First-principles data

According to r²SCAN, Ni4SbAs in Imma has an average Bader charge of Ni of 0.00 e, an average Bader charge of Sb of 0.21 e and an average Bader charge of As of -0.21 e. According to r²SCAN, GdGa in Cmcm has an average Bader charge of Gd of 1.34 e and an average Bader charge of Ga of -1.34 e. At the r2SCAN+rVV10 level, KLiY2Cl8 in P2/m shows an average Bader charge of K of 0.85 e, an average Bader charge of Li of 0.92 e, an average Bader charge of Y of 2.19 e and an average Bader charge of Cl of -0.77 e. According to r²SCAN, Li3SbO4 in P2/c has an average Bader charge of Li of 0.90 e, an average Bader charge of Sb of 3.00 e and an average Bader charge of O of -1.43 e. At the r²SCAN level, Mn2GaN in P63/mmc shows an average Bader charge of Mn of 0.97 e, an average Bader charge of Ga of -0.39 e and an average Bader charge of N of -1.55 e. At the r²SCAN level, La3Ni2Ga3 in C2/m shows an average Bader charge of La of 1.27 e, an average Bader charge of Ni of -0.74 e and an average Bader charge of Ga of -0.77 e. According to r²SCAN, Sr2Au3Zn4In in P-4m2 has an average Bader charge of Sr of 1.43 e, an average Bader charge of Au of -1.12 e, an average Bader charge of Zn of 0.12 e and an average Bader charge of In of 0.01 e. At the r²SCAN level, MnCo4Al5 in P4/mmm shows an average Bader charge of Mn of -0.78 e, an average Bader charge of Co of -2.09 e and an average Bader charge of Al of 1.83 e.